{"compound": "asymmetric 61.9° grain boundary (1 -5 5)/(-7 -1 1) (Σ17) in fcc Rh", "method": "r2SCAN", "remark": "not checked against measurements", "specific grain boundary energy [J m-2]": 1.07}